Calculated properties

compound & space group & theory & result \\
\hline
tetragonal PbC₄O₄ & #141 & r²SCAN & NN C–C separation 1.21 Å; shortest C–O bond length 1.26 Å; shortest Pb–O bond length 2.58 Å \\
ScCuZnAl & F-43m & r²SCAN & shortest Cu–Al bond length 2.71 Å; shortest Sc–Zn bond length 2.71 Å \\